Computed values

| formula | space group | method | mean atomic volume [Å^3/atom] |
|---|---|---|---|
| monoclinic SrPuO₅ | C2/c | r²SCAN | 17 |
| monoclinic K₃NpSn₂Te₆ | C2/m | r²SCAN+rVV10 | 36 |
| hexagonal CaLa₂Ag₆ | P6/mmm | r²SCAN | 24 |
| tetragonal SrCoRuAs₂ | I-4m2 | r²SCAN | 19 |
| orthorhombic RbLiU₂Se₄ | Cmcm | r²SCAN+rVV10 | 28 |
| rhombohedral InSnO₂ | R-3m | r²SCAN | 16 |
| tetragonal LaIr₂Si | I4₁/amd | r²SCAN | 19 |
| tetragonal Rb₄InBr₅ | I4 | r²SCAN+rVV10 | 39 |
| tetragonal Zr₂VZnN | P4/mmm | r²SCAN | 16 |
| monoclinic C₁₆H₁₂CdCl₂N₄O₂ | C2/c | r²SCAN+rVV10 | 11 |
| triclinic C₁₂H₈N₂NaO₈P | P-1 | r²SCAN+rVV10 | 10 |
| monoclinic Ca₃CuGe₃ | C2/m | r²SCAN | 22 |
| monoclinic Rb₂GeTeSeS | C2/m | r²SCAN+rVV10 | 35 |
| Li2SrCu2As2 | R-3m | r²SCAN | 18 |
| tetragonal Cu₄TeSeS₂ | I-4 | r²SCAN | 20 |
| GaSeF | Pnnm | r²SCAN+rVV10 | 19 |